Calculated properties

Task: estimate the DFT (r2SCAN) result for Ga₂FeGe (P4₂/mnm).
Answer: total magnetic moment per atom 0.25 Bohr magnetons per atom